Q: What does rev-vdW-DF2 give for *NH3 → *NH2 + *H on Mo(321) predosed with carbon to 9.0 atoms nm⁻² (slab cell with a surface area of 1.11 nm²) (remark: this method missed its lab check on clean surfaces' barriers; the surface itself rearranges; the search may have missed a lower arrangement of the layer; may include a further rebuilding of the surface; any barrier to entering the layer is left out)?
A: The energy of the transition state relative to the gas-phase reactant is -0.42 eV.